DFT results

DD-PBE0 on HSE06 geometries run on zinc-blende SiC, antisite carbon on the silicon sublattice next to hydrogen at an interstitial site, 3C polytype, charge 0, spin 1/2, about C3v symmetry, nucleus: C with 1 H at 1.09 Å and 3 Si at 1.85 Å, 2.74 Å from the atom with the most spin finished: A_iso(¹³C) = 42.7 MHz, ¹³C anisotropic hyperfine parameter b (A∥ = a + 2b) = 4.24 MHz, spin density integrated over the atom's Voronoi cell = 0.035 electrons